Computed values

| Compound | Symmetry | Case | Method | Calculated bandgap [eV] | experimental value |
|---|---|---|---|---|---|
| YSc₃O₆ | R3 | - | PBEsol | 4.25 | - |
| LuBiAl₂O₆ | P4/mmm | at a pressure of 6 GPa | LDA | 2.43 | - |
| LiMo₃S₆ | P3̄m1 | - | PBEsol | 0.00 | - |
| NaCl-type sodium iodide | - | - | GW (G0W0 from PBE) | 5.69 | band gap = 5.9 eV (rock salt, mostly low-temperature values) |